We ran MACE-MPA-0 (machine-learned potential) on ordered Cd₃Sb₁.₅As₀.₅ [R3̄m] (remark: without LO-TO splitting) and found that its highest zone-center phonon frequency is 143 cm⁻¹.

We ran PBE+U on Ca₂NiSi₂O₇ [P4̄2₁m] and found that its lattice constant a is 7.902 Å and its lattice constant c is 5.027 Å.